SiO2 on Si(001) (model 2), Si atom (bonded to 1 O at 1.66 Å and 3 Si at 2.33 to 2.47 Å; 1.4 Å from the defect's centre; 0.3 Å into the amorphous SiO2 from the interface) at an O vacancy (charge 0; 1.4 Å into the amorphous SiO2 from the interface) in a stack by PBEsol ΔSCF on HSE06 geometries (remark: atoms' shifts narrowly missed their lab check; one small model of the interface; the frozen core made Si's shifts 12% too large in test molecules; includes this model's interface dipole) -> core-level Si 2p binding-energy shift (relative to the mean line inside the Si without the defect) 1.10 eV, initial-state part of the Si 2p shift (relative to the mean line inside the Si without the defect) 0.61 eV, final-state (screening) part of the Si 2p shift (relative to the mean line inside the Si without the defect) 0.49 eV
diamond cubic Si in Fd-3m, interstitial Ta, charge -1, atom: Si with 4 Si at 2.34 to 2.42 Å and 1 Ta at 2.77 Å, 2.8 Å from the defect by HSE06 ΔSCF on r2SCAN geometries (remark: such values missed their lab check; one k-point can split like atoms by about 0.3 eV; the frozen core may make Si's shifts 10 to 20% too large) -> core-level Si 2p binding-energy shift (relative to the perfect crystal) -0.37 eV
nitrided SiO2 on the polar faces of 4H-SiC, Si atom (bonded to 4 O at 1.60 to 1.63 Å; 4.9 Å into the amorphous SiO2 from the interface at the Si face (0001) of 4H-SiC) in a stack by HSE06 ΔSCF (remark: atoms' shifts narrowly missed their lab check; one small model of the interface; the frozen core made Si's shifts 12% too large in test molecules; includes this model's interface dipole) -> core-level Si 2p binding-energy shift (relative to the mean line inside the 4H-SiC) 2.58 eV